Relaxed structures from a DFT study of Ca on La's site next to Ca on La's site in LaAlO3 (R-3c)

They can include metastable forms and reference structures, such as a clean host or a free molecule. Learned potentials proposed many of the starting structures, and made any amorphous part.

A periodic cell (Al32Ca2La30O96, charge -1, net moment 1 μB), relaxed in DD-r2SCAN (22.6% exact exchange):
160
Lattice="0 0 -13.0462 0 -12.3347 4.3487 -10.6821 6.1673 4.3487" pbc="T T T"
O -1.391 -0.645 -11.909
Al -2.631 -1.572 -10.88
Al -5.339 3.082 -10.871
O -0.194 -4.616 -9.805
La -5.363 -0.003 -9.762
O -2.867 0.012 -9.814
O -1.33 -2.182 -9.697
Al -0.003 -3.089 -8.699
Al -2.674 1.542 -8.7
O -1.36 -8.603 -7.669
O -3.995 -3.942 -7.733
O -6.697 0.645 -7.672
O -1.361 0.639 -7.677
O -9.389 5.264 -7.668
La -2.651 -10.775 -7.617
O -4.03 -8.365 -7.559
O -2.494 -6.174 -7.6
La 0.001 -6.166 -7.612
O -6.681 -3.756 -7.55
O -5.15 -1.546 -7.613
La -2.665 -1.539 -7.595
O -9.369 0.876 -7.564
O -4.029 0.884 -7.558
O -7.833 3.073 -7.595
O -1.34 -3.748 -7.549
Al -2.665 -4.619 -6.536
Al -5.339 -0.001 -6.519
Al -8.018 4.624 -6.522
O -1.313 -10.127 -5.48
O -5.522 -7.696 -5.45
O -3.998 -5.491 -5.512
O -8.197 -3.071 -5.458
O -2.852 -3.073 -5.461
O -6.652 -0.883 -5.491
O -1.317 -0.883 -5.491
O -9.33 3.742 -5.485
O -3.983 -9.883 -5.367
La -2.675 -7.699 -5.433
O -0.18 -7.7 -5.449
O -6.659 -5.268 -5.368
O -1.318 -5.275 -5.372
La -5.343 -3.087 -5.429
La -0.005 -3.086 -5.433
O -9.326 -0.634 -5.365
O -3.982 -0.648 -5.376
La -8.014 1.541 -5.433
O -5.519 1.549 -5.445
La -2.674 1.534 -5.42
Al -5.345 -6.165 -4.35
Al -8.009 -1.544 -4.346
Al -2.671 -1.547 -4.33
Al -5.348 3.074 -4.338
La -5.339 -9.245 -3.254
O -4.027 -7.072 -3.33
La -8.007 -4.628 -3.26
O -6.698 -2.457 -3.34
O -1.35 -2.453 -3.344
O -2.489 -0.007 -3.257
O -4.059 2.144 -3.268
O -9.369 2.174 -3.333
O -2.49 -9.261 -3.244
O -6.707 -6.832 -3.215
O -1.349 -6.833 -3.21
O -10.509 -4.64 -3.241
O -5.158 -4.643 -3.25
La -2.673 -4.606 -3.238
O -9.37 -2.208 -3.213
O -4.032 -2.214 -3.224
O -7.82 -0.016 -3.246
La -5.318 -0.044 -3.242
La -0.014 -0.015 -3.241
O -6.716 2.43 -3.217
O -10.499 4.615 -3.247
Al -2.669 -7.711 -2.171
Al -10.681 -3.083 -2.172
Al -0.016 -3.075 -2.17
Al -8.01 1.538 -2.178
Al -2.658 1.502 -2.151
Al -10.68 6.167 -2.171
Al -5.322 -3.076 -2.143
O -6.663 -3.979 -1.154
Ca -2.651 -1.633 -1.159
O -0.189 -10.784 -1.104
O -3.973 -8.608 -1.116
La -10.681 -6.158 -1.087
O -8.2 -6.162 -1.1
O -2.856 -6.163 -1.105
La -0.005 -6.168 -1.089
La -5.341 -6.14 -1.076
O -1.302 -3.989 -1.146
La -8.005 -1.571 -1.076
O -5.578 -1.517 -1.129
O -0.192 -1.534 -1.106
O -9.32 0.661 -1.141
O -8.195 3.093 -1.102
O -6.651 -8.354 -1.029
O -1.312 -8.35 -1.023
O -9.328 -3.731 -1.021
O -3.98 -3.727 -1.029
O -3.924 0.569 -1.044
O -6.64 0.919 -1.028
Al -0.003 -9.256 -0.001
Al -7.996 -4.618 0.008
Al -2.69 -4.593 -0.004
Al -10.677 0 -0.002
Al -5.38 -0.015 -0.028
Al -0.029 -0.014 -0.015
O -6.708 -5.548 1.02
O -1.36 -5.544 1.015
Ca -5.358 -3.183 1.016
O -9.346 -0.896 1.015
O -4.02 -0.931 0.991
O -6.698 3.721 1.024
O -1.375 -9.909 1.128
La -8.009 -7.709 1.085
O -5.16 -7.729 1.106
La -2.669 -7.704 1.083
O -9.373 -5.285 1.136
O -4.028 -5.296 1.132
La -10.675 -3.082 1.092
O -7.819 -3.099 1.103
O -2.434 -3.116 1.126
La -0.008 -3.084 1.056
O -10.494 1.531 1.096
La -8.014 1.544 1.096
O -5.147 1.518 1.108
O -9.368 3.963 1.138
O -6.66 -0.658 1.159
Al -5.342 -6.15 2.164
Al -0.005 -6.166 2.173
Al -7.984 -1.561 2.168
O -4.051 -2.359 3.093
O -6.651 -7.052 3.213
O -1.317 -7.054 3.211
La -7.999 -4.611 3.241
La -2.698 -4.618 3.213
O -9.338 -2.421 3.202
O -8.188 0.016 3.241
O -6.654 2.209 3.217
O -1.272 -11.393 3.314
O -2.862 -9.258 3.262
La -0.001 -9.253 3.257
La -5.348 -9.233 3.262
O -9.324 -6.808 3.325
O -3.985 -6.815 3.321
O -5.525 -4.624 3.254
O -9.322 2.442 3.32
La -8.02 4.631 3.261
O -6.703 -2.179 3.377
Al -8.015 -7.706 4.348
Al -2.674 -7.706 4.348
Al -5.357 -3.074 4.304
Al -8.015 1.543 4.349
La -5.338 -6.152 5.424
O -9.369 -3.987 5.369
La -8.012 -1.549 5.435
O -7.824 -6.181 5.452
O -10.499 -1.559 5.456
Al -8.011 -4.629 6.52
O -9.317 -5.513 7.564

A periodic cell (Al32Ca2La30O96), relaxed in r2SCAN:
160
Lattice="0 0 -13.1111 0 -12.3986 4.3704 -10.7375 6.1993 4.3704" pbc="T T T"
O -1.403 -0.622 -11.971
O -0.18 -4.645 -9.836
O -1.296 -2.196 -9.807
O -2.898 -0.011 -9.779
Al -0.006 -12.387 -8.735
Al -8.049 1.548 -8.728
O -1.416 -8.677 -7.684
O -4.071 -4.01 -7.675
O -5.18 -1.576 -7.68
O -6.709 0.605 -7.748
O -1.414 0.643 -7.653
O -7.891 3.113 -7.689
O -9.444 5.305 -7.677
O -4.089 -8.384 -7.624
O -2.504 -6.206 -7.648
O -1.385 -3.753 -7.619
O -6.758 -3.741 -7.637
La -2.631 -1.585 -7.649
O -9.443 0.897 -7.63
La -10.724 3.094 -7.648
O -4.111 1.035 -7.526
Al -5.277 -0.074 -6.707
Al -0.009 -9.315 -6.559
Al -2.677 -4.664 -6.558
Al -8.033 -4.619 -6.564
Al -8.053 4.607 -6.552
Al -10.714 0.012 -6.544
O -1.288 -10.231 -5.495
O -5.549 -7.75 -5.454
O -0.177 -7.766 -5.461
La -2.679 -7.748 -5.473
O -3.984 -5.553 -5.495
O -9.329 -5.499 -5.474
La -10.731 -3.098 -5.463
O -8.128 -2.988 -5.51
O -1.255 -0.923 -5.474
O -3.914 -0.675 -5.548
O -9.359 3.757 -5.501
La -10.728 6.189 -5.47
O -3.978 -9.942 -5.441
O -6.657 -5.281 -5.432
O -1.295 -5.313 -5.436
La -5.324 -3.127 -5.425
O -2.838 -3.125 -5.449
O -6.626 -0.788 -5.45
O -9.339 -0.627 -5.42
La -2.636 1.521 -5.436
Ca -8.265 1.61 -5.441
O -6.152 0.633 -5.208
Al -2.687 -10.834 -4.36
Al -5.371 -6.194 -4.372
Al -0.004 -6.202 -4.371
Al -2.703 -1.538 -4.372
Al -10.727 3.095 -4.379
Al -8.102 -1.513 -4.301
O -4.144 2.127 -3.39
O -2.478 -9.271 -3.315
La -5.41 -9.24 -3.339
O -4.083 -7.103 -3.299
O -10.572 -4.654 -3.277
La -8.053 -4.652 -3.271
O -5.197 -4.643 -3.29
La -2.673 -4.646 -3.275
O -6.787 -2.473 -3.312
O -1.409 -2.455 -3.286
O -9.479 -2.227 -3.268
O -4.098 -2.177 -3.272
La -10.714 0.019 -3.281
O -2.485 0.004 -3.294
O -9.445 2.204 -3.307
La -8.081 4.629 -3.277
O -10.58 4.65 -3.284
O -6.753 -6.85 -3.236
O -1.398 -6.827 -3.232
O -7.917 -0.044 -3.203
O -6.746 2.523 -3.222
Ca -5.375 -0.022 -3.097
Al -2.693 -7.774 -2.193
Al -5.372 -3.072 -2.201
Al -0.008 -3.099 -2.184
Al -8.03 1.536 -2.221
Al -2.717 1.535 -2.21
Al -10.731 6.194 -2.184
O -4.044 -8.812 -1.176
O -0.151 -10.854 -1.081
O -6.624 -8.527 -1.096
O -1.311 -8.411 -1.062
O -2.897 -6.254 -1.057
O -8.183 -6.238 -1.077
La -5.384 -6.168 -1.104
La -0.002 -6.193 -1.1
O -6.652 -4.015 -1.124
O -1.296 -4.032 -1.128
O -9.334 -3.765 -1.081
O -3.97 -3.758 -1.088
O -5.539 -1.565 -1.072
La -8.046 -1.527 -1.105
La -2.703 -1.542 -1.114
O -0.168 -1.539 -1.088
O -3.968 0.64 -1.119
O -9.355 0.656 -1.108
O -6.662 0.91 -1.052
La -10.73 3.084 -1.085
O -8.228 3.095 -1.087
La -5.392 3.072 -1.076
Al -0.002 -9.298 0.001
Al -8.05 -4.655 0.002
Al -2.69 -4.645 0.003
Al -5.37 0 -0.017
Al -5.371 -9.181 0.119
O -1.409 -9.938 1.118
O -5.147 -7.683 1.075
La -2.634 -7.728 1.113
O -6.768 -5.55 1.074
O -1.396 -5.551 1.07
O -9.462 -5.296 1.105
O -4.082 -5.249 1.133
La -10.729 -3.101 1.079
O -7.891 -3.103 1.093
La -5.37 -3.091 1.082
O -2.5 -3.08 1.068
O -9.456 -0.91 1.061
O -4.083 -0.893 1.072
O -6.768 -0.639 1.118
La -2.685 1.545 1.081
O -10.574 1.557 1.088
La -8.065 1.555 1.078
O -5.199 1.556 1.083
O -6.768 3.754 1.064
O -9.455 4.016 1.117
Al -5.365 -6.179 2.191
Al -8.06 -1.55 2.175
Al -2.691 -1.55 2.187
O -2.891 -9.296 3.241
O -6.643 -7.118 3.242
O -1.285 -7.116 3.245
O -3.977 -2.48 3.229
La -5.395 0.007 3.219
O -6.669 2.201 3.227
O -1.291 -11.484 3.3
O -9.321 -6.843 3.285
O -3.963 -6.821 3.305
O -5.553 -4.655 3.287
La -8.054 -4.646 3.274
La -2.683 -4.645 3.273
O -9.349 -2.447 3.257
O -6.664 -2.19 3.295
O -8.24 0.005 3.261
O -9.354 2.457 3.299
La -8.077 4.652 3.271
Al -8.049 -7.746 4.362
Al -2.69 -7.749 4.365
Al -5.369 -3.109 4.358
La -8.084 -1.518 5.43
La -10.731 -6.2 5.468
O -7.885 -6.188 5.458
La -5.369 -6.195 5.451
O -9.451 -3.984 5.452
O -10.578 -1.544 5.46
Al -5.374 -9.294 6.545

A periodic cell (Al32Ca2La30O96, charge +1, net moment 3 μB), relaxed in HSEsol:
160
Lattice="0 0 -12.9794 0 -12.2856 4.3265 -10.6397 6.1428 4.3265" pbc="T T T"
O -2.805 0.043 -9.85
O -0.195 -4.573 -9.781
O -1.304 -2.128 -9.65
La -5.333 0.006 -9.719
Al 0 -3.071 -8.651
O -3.991 -3.948 -7.701
O -1.361 0.61 -7.655
La -2.655 -10.716 -7.584
O -1.367 -8.591 -7.639
O -4.036 -8.334 -7.566
La -2.654 -1.529 -7.558
O -6.67 0.623 -7.643
La -10.61 3.054 -7.553
La -5.311 3.064 -7.566
O -9.355 5.228 -7.636
O -2.488 -6.163 -7.543
O -6.664 -3.741 -7.523
O -1.354 -3.734 -7.535
O -5.125 -1.562 -7.542
O -4.003 0.836 -7.544
O -9.337 0.857 -7.533
O -7.802 3.044 -7.534
Al -2.66 -4.599 -6.507
Al -5.324 -0.012 -6.483
Al -7.982 4.604 -6.488
O -3.974 -5.455 -5.464
O -6.634 -0.873 -5.452
O -1.32 -0.858 -5.453
O -1.288 -10.062 -5.429
La -7.94 -7.683 -5.395
La -2.662 -7.674 -5.413
O -5.49 -7.65 -5.45
O -0.176 -7.648 -5.45
O -8.18 -3.059 -5.447
La -5.333 -3.079 -5.426
La -0.017 -3.069 -5.422
O -2.856 -3.044 -5.445
La -7.977 1.53 -5.399
La -2.676 1.529 -5.404
O -5.49 1.555 -5.44
O -9.28 3.739 -5.436
O -3.956 -9.829 -5.342
O -6.629 -5.229 -5.329
O -1.308 -5.227 -5.341
O -3.99 -0.655 -5.291
O -9.287 -0.613 -5.327
Al -2.65 -10.748 -4.338
Al -10.634 -6.101 -4.327
Al -5.318 -6.14 -4.326
Al -7.984 -1.54 -4.327
Al -2.649 -1.547 -4.298
Al -5.325 3.065 -4.314
O -4.016 -7.066 -3.32
La -2.656 -4.62 -3.274
O -6.669 -2.469 -3.344
O -1.332 -2.465 -3.35
O -9.342 2.146 -3.314
O -4.054 2.117 -3.257
O -2.485 -9.249 -3.199
O -6.682 -6.822 -3.218
O -1.352 -6.819 -3.221
O -10.474 -4.645 -3.191
La -7.97 -4.617 -3.239
O -5.129 -4.64 -3.193
O -9.339 -2.214 -3.215
La -10.638 -0.001 -3.245
O -7.786 -0.031 -3.203
La -5.32 -0.025 -3.224
O -2.476 -0.03 -3.201
O -6.698 2.421 -3.202
O -10.453 4.579 -3.2
La -7.982 4.606 -3.242
O -3.969 -2.266 -3.116
Al -0.003 -12.282 -2.166
Al -2.657 -7.676 -2.164
Al -10.637 -3.066 -2.161
Al -0.029 -3.103 -2.18
Al -7.987 1.536 -2.156
Al -5.362 -3.054 -2.15
Al -2.646 1.513 -2.147
O -5.576 -1.48 -1.161
Ca -2.681 -1.503 -1.161
O -0.197 -10.723 -1.121
O -3.947 -8.557 -1.092
La -5.334 -6.161 -1.082
La -10.621 -6.126 -1.055
O -8.156 -6.119 -1.119
O -2.841 -6.092 -1.137
O -6.599 -3.957 -1.112
O -1.336 -3.898 -1.129
La -7.994 -1.548 -1.065
O -0.188 -1.498 -1.112
O -9.277 0.667 -1.114
O -8.2 3.103 -1.08
O -6.615 -8.306 -1.017
O -1.298 -8.285 -1.016
O -9.266 -3.695 -1.02
O -3.975 -3.67 -0.977
O -3.908 0.589 -1.025
O -6.61 0.951 -1.007
Al -0.004 -9.21 -0.006
Al -7.963 -4.6 0.012
Al -2.624 -4.587 0.019
Al -10.634 -0.002 -0.006
Al -5.361 -0.017 -0.018
La -0.026 -12.249 1.047
O -6.711 -5.554 1.02
O -1.364 -5.553 0.999
O -4.07 -5.203 1.026
O -4.014 -0.951 0.979
O -9.326 -0.911 1.011
O -1.379 -0.724 1.002
O -6.699 3.684 1.025
O -1.384 -9.876 1.095
O -5.127 -7.693 1.11
La -2.654 -7.696 1.074
O -9.355 -5.276 1.104
La -10.636 -3.068 1.081
O -7.801 -3.101 1.125
Ca -5.419 -3.106 1.122
O -6.655 -0.663 1.138
O -10.452 1.507 1.117
La -7.97 1.527 1.092
O -5.13 1.498 1.127
O -2.399 -3.145 1.175
O -9.369 3.996 1.192
Al -5.341 -6.115 2.144
Al -2.625 -1.574 2.133
Al -0.002 -6.146 2.165
Al -7.966 -1.547 2.162
Al -5.32 3.071 2.16
O -4.019 -2.325 3.111
La -5.333 -9.19 3.246
O -2.858 -9.193 3.21
La -0.002 -9.191 3.237
O -6.608 -7.025 3.216
O -1.298 -7.012 3.21
La -7.976 -4.586 3.225
O -5.513 -4.577 3.204
La -2.673 -4.586 3.218
O -9.294 -2.393 3.208
La -10.633 -0.02 3.239
O -8.163 0.034 3.205
O -6.625 2.215 3.217
O -1.26 -11.319 3.302
O -9.287 -6.751 3.327
O -3.939 -6.723 3.258
O -9.307 2.454 3.323
O -6.656 -2.145 3.351
Al -7.98 -7.657 4.337
Al -2.661 -7.665 4.313
Al -5.341 -3.06 4.293
Al -7.984 1.535 4.33
O -9.345 -3.994 5.332
O -7.776 -6.161 5.44
La -5.313 -6.124 5.391
La -7.981 -1.537 5.408
O -10.456 -1.569 5.451
Al -7.98 -4.614 6.482
O -9.28 -5.512 7.527

A periodic cell (Al32Ca2La30O96), relaxed in HSEsol:
160
Lattice="0 0 -12.9794 0 -12.2856 4.3265 -10.6397 6.1428 4.3265" pbc="T T T"
O -1.396 -0.608 -11.852
O -0.185 -4.603 -9.737
O -1.278 -2.17 -9.711
O -2.88 -0.012 -9.679
Al -0.006 -12.275 -8.649
Al -7.975 1.534 -8.641
O -6.652 0.593 -7.665
O -1.41 -8.605 -7.604
O -2.473 -6.149 -7.572
O -4.04 -3.98 -7.598
O -6.702 -3.694 -7.559
O -5.121 -1.56 -7.606
La -2.606 -1.572 -7.573
O -1.407 0.631 -7.573
O -9.364 0.897 -7.557
La -10.626 3.066 -7.572
O -7.813 3.088 -7.616
O -9.364 5.25 -7.599
O -4.058 -8.299 -7.549
O -1.378 -3.711 -7.543
O -4.078 1.042 -7.45
Al -5.226 -0.069 -6.64
Al -0.01 -9.23 -6.492
Al -7.961 -4.577 -6.497
Al -2.653 -4.621 -6.493
Al -10.617 0.011 -6.479
Al -7.979 4.567 -6.487
O -8.069 -2.969 -5.453
O -3.873 -0.658 -5.497
O -1.27 -10.147 -5.439
O -3.935 -9.843 -5.39
O -5.505 -7.679 -5.399
La -2.654 -7.676 -5.419
O -0.183 -7.695 -5.405
O -3.943 -5.509 -5.44
O -1.278 -5.257 -5.383
O -6.591 -5.225 -5.38
La -10.63 -3.07 -5.407
La -5.278 -3.096 -5.372
O -2.82 -3.095 -5.394
O -1.239 -0.921 -5.418
O -6.562 -0.787 -5.389
O -9.247 -0.617 -5.369
Ca -8.197 1.596 -5.386
O -9.27 3.72 -5.444
La -10.629 6.132 -5.416
O -6.118 0.59 -5.148
Al -2.663 -10.735 -4.316
Al -5.322 -6.135 -4.329
Al -0.004 -6.145 -4.326
Al -8.027 -1.502 -4.26
Al -2.678 -1.523 -4.329
Al -10.631 3.067 -4.334
O -4.108 2.1 -3.356
O -2.446 -9.183 -3.285
La -5.361 -9.149 -3.312
O -4.05 -7.042 -3.265
O -5.141 -4.6 -3.258
O -6.732 -2.464 -3.278
O -1.402 -2.44 -3.252
O -2.452 0.004 -3.261
O -9.366 2.179 -3.269
O -10.479 4.609 -3.252
O -6.697 -6.779 -3.205
O -1.39 -6.756 -3.198
O -10.467 -4.611 -3.246
La -7.98 -4.61 -3.239
La -2.65 -4.603 -3.242
O -9.401 -2.199 -3.237
O -4.067 -2.149 -3.24
La -10.615 0.018 -3.247
O -7.842 -0.049 -3.164
O -6.689 2.506 -3.193
La -8.007 4.588 -3.244
Ca -5.326 -0.021 -3.054
Al -2.67 -7.703 -2.169
Al -0.009 -3.071 -2.162
Al -5.324 -3.046 -2.178
Al -7.958 1.523 -2.196
Al -2.691 1.522 -2.188
Al -10.634 6.138 -2.163
O -4.002 -8.74 -1.168
La -2.607 -10.779 -1.056
O -0.153 -10.756 -1.071
O -6.556 -8.438 -1.09
O -1.294 -8.329 -1.053
O -8.116 -6.178 -1.068
La -5.336 -6.113 -1.092
La -0.001 -6.138 -1.088
O -6.585 -3.986 -1.111
O -1.279 -4.004 -1.117
O -9.243 -3.721 -1.071
O -3.929 -3.717 -1.08
O -5.496 -1.552 -1.058
La -7.975 -1.514 -1.093
La -2.678 -1.529 -1.102
O -0.176 -1.527 -1.076
O -9.265 0.645 -1.094
O -3.926 0.628 -1.103
La -5.342 3.045 -1.065
La -10.633 3.055 -1.074
O -8.16 3.066 -1.076
O -2.878 -6.198 -1.044
O -6.597 0.91 -1.039
Al -0.002 -9.213 0.002
Al -7.977 -4.612 0.001
Al -2.666 -4.604 0.002
Al -5.321 0 -0.014
Al -5.32 -9.101 0.114
O -1.4 -9.839 1.105
La -2.609 -7.658 1.103
O -5.088 -7.612 1.062
O -6.713 -5.51 1.065
O -1.389 -5.507 1.062
O -9.381 -5.24 1.091
O -4.051 -5.192 1.122
La -10.631 -3.072 1.068
O -7.811 -3.076 1.083
La -5.321 -3.063 1.071
O -2.469 -3.051 1.055
O -9.374 -0.909 1.052
O -4.051 -0.892 1.064
O -6.711 -0.625 1.107
O -10.47 1.543 1.076
La -7.991 1.541 1.068
O -5.144 1.542 1.073
La -2.66 1.531 1.07
O -6.712 3.712 1.055
O -9.374 3.988 1.105
Al -5.316 -6.123 2.169
Al -7.986 -1.535 2.154
Al -2.666 -1.535 2.165
O -2.872 -9.211 3.209
O -6.576 -7.064 3.209
O -1.267 -7.06 3.213
O -9.23 -6.774 3.248
La -7.982 -4.603 3.241
La -2.658 -4.603 3.239
O -3.934 -2.468 3.196
O -9.257 -2.431 3.226
O -8.17 0.004 3.23
La -5.347 0.007 3.187
O -6.602 2.173 3.196
La -8.004 4.61 3.237
O -1.273 -11.371 3.265
O -3.921 -6.751 3.27
O -5.513 -4.614 3.256
O -6.597 -2.162 3.261
O -9.262 2.441 3.263
Al -7.975 -7.675 4.317
Al -2.665 -7.678 4.321
Al -5.32 -3.081 4.313
La -10.632 -6.143 5.413
O -7.804 -6.13 5.401
La -5.32 -6.138 5.396
O -9.37 -3.955 5.398
O -10.475 -1.529 5.404
La -8.01 -1.505 5.377
Al -5.324 -9.209 6.478
O -9.239 -5.463 7.559

A periodic cell (Al32Ca2La30O96, charge -1, net moment 1 μB), relaxed in HSEsol:
160
Lattice="0 0 -12.9794 0 -12.2856 4.3265 -10.6397 6.1428 4.3265" pbc="T T T"
O -1.374 -0.617 -11.83
Al -5.318 3.07 -10.815
O -2.875 0.006 -9.753
O -0.216 -4.604 -9.745
O -1.321 -2.164 -9.65
La -5.34 -0.005 -9.718
Al -0.004 -3.077 -8.655
Al -2.664 1.536 -8.655
O -3.985 -3.936 -7.696
La -2.642 -10.741 -7.575
O -1.366 -8.583 -7.625
O -2.463 -6.143 -7.571
La 0.001 -6.14 -7.573
O -5.107 -1.535 -7.582
La -2.651 -1.533 -7.557
O -6.683 0.627 -7.629
O -1.367 0.625 -7.632
O -7.779 3.065 -7.564
O -9.353 5.231 -7.63
O -4.027 -8.305 -7.517
O -6.665 -3.714 -7.505
O -1.344 -3.707 -7.503
O -9.344 0.899 -7.52
O -4.026 0.907 -7.516
Al 0.001 -9.215 -6.488
Al -2.654 -4.6 -6.503
Al -5.318 -0.001 -6.487
Al -7.984 4.606 -6.489
O -1.296 -10.113 -5.457
O -3.974 -5.493 -5.492
O -6.614 -0.906 -5.466
O -1.3 -0.906 -5.468
O -9.285 3.702 -5.464
La -0.001 -12.279 -5.407
O -5.521 -7.672 -5.413
La -2.666 -7.668 -5.406
O -0.202 -7.676 -5.412
O -8.186 -3.065 -5.421
La -5.323 -3.075 -5.4
O -2.863 -3.067 -5.425
La -0.006 -3.075 -5.404
O -3.955 -0.631 -5.354
La -7.984 1.536 -5.405
O -5.518 1.535 -5.407
La -2.665 1.525 -5.394
O -3.954 -9.83 -5.345
O -6.624 -5.235 -5.344
O -1.301 -5.241 -5.349
O -9.278 -0.617 -5.342
Al -5.323 -6.141 -4.328
Al -7.978 -1.538 -4.324
Al -2.66 -1.541 -4.308
Al -5.327 3.061 -4.314
O -4.022 -7.057 -3.309
O -6.682 -2.46 -3.318
O -1.355 -2.458 -3.325
O -2.458 0.002 -3.253
O -9.342 2.152 -3.312
La -5.316 -9.21 -3.239
O -2.459 -9.218 -3.237
O -6.687 -6.78 -3.192
O -1.357 -6.779 -3.189
O -10.442 -4.613 -3.235
La -7.974 -4.611 -3.243
O -5.117 -4.618 -3.244
La -2.66 -4.589 -3.221
O -9.344 -2.172 -3.192
O -4.029 -2.18 -3.206
O -7.768 -0.01 -3.238
La -5.3 -0.048 -3.227
La -0.011 -0.016 -3.224
O -4.057 2.118 -3.241
O -6.701 2.447 -3.196
O -10.437 4.604 -3.242
Al -2.658 -7.681 -2.16
Al -0.016 -3.063 -2.158
Al -7.977 1.531 -2.166
Al -5.303 -3.066 -2.136
Al -2.643 1.5 -2.143
O -6.626 -3.991 -1.156
O -0.211 -10.749 -1.087
O -3.945 -8.602 -1.112
O -8.189 -6.144 -1.085
La -5.321 -6.117 -1.07
O -2.866 -6.147 -1.089
La -0.006 -6.146 -1.083
O -1.284 -4.003 -1.144
La -7.978 -1.564 -1.069
Ca -2.649 -1.631 -1.138
O -5.576 -1.52 -1.112
O -0.216 -1.535 -1.091
O -9.27 0.631 -1.138
O -8.183 3.073 -1.086
O -6.613 -8.307 -1.026
O -1.295 -8.304 -1.022
O -9.28 -3.703 -1.019
O -3.951 -3.702 -1.034
O -3.899 0.542 -1.044
O -6.598 0.927 -1.029
Al -0.003 -9.22 -0.001
Al -7.964 -4.599 0.008
Al -2.678 -4.579 -0.005
Al -10.636 0 -0.001
Al -5.353 -0.022 -0.016
Al -0.024 -0.014 -0.014
O -6.695 -5.544 1.019
O -1.367 -5.535 1.015
Ca -5.325 -3.151 0.997
O -9.327 -0.909 1.016
O -4.01 -0.928 0.991
O -6.685 3.694 1.025
O -1.381 -9.843 1.128
La -7.977 -7.678 1.08
O -5.117 -7.693 1.092
La -2.658 -7.671 1.078
O -9.347 -5.236 1.136
O -4.025 -5.246 1.13
La -10.633 -3.07 1.086
O -7.761 -3.08 1.088
O -2.404 -3.096 1.109
La -0.003 -3.069 1.05
O -10.43 1.532 1.082
La -7.98 1.538 1.09
O -5.109 1.521 1.092
O -9.342 3.975 1.137
O -6.66 -0.622 1.156
Al -2.626 -1.556 2.143
Al -10.638 -6.143 2.167
Al -5.321 -6.125 2.153
Al -0.004 -6.142 2.162
Al -7.957 -1.554 2.157
O -4.027 -2.373 3.073
La -5.33 -9.196 3.247
La -0.002 -9.215 3.243
O -6.613 -7.051 3.192
O -1.3 -7.052 3.19
La -7.969 -4.592 3.223
La -2.687 -4.597 3.193
O -9.289 -2.439 3.182
O -8.181 0.01 3.233
O -6.615 2.174 3.197
La -7.987 4.612 3.244
O -1.26 -11.336 3.297
O -2.872 -9.229 3.254
O -9.275 -6.768 3.303
O -3.957 -6.774 3.298
O -5.526 -4.615 3.253
O -9.272 2.448 3.299
O -6.666 -2.152 3.358
Al -7.983 -7.675 4.326
Al -2.663 -7.676 4.325
Al -5.34 -3.063 4.285
Al -7.982 1.536 4.326
O -9.343 -3.985 5.346
O -7.772 -6.149 5.414
La -5.315 -6.127 5.394
O -10.436 -1.546 5.419
La -7.979 -1.542 5.407
Al -7.98 -4.611 6.486
O -9.272 -5.516 7.518
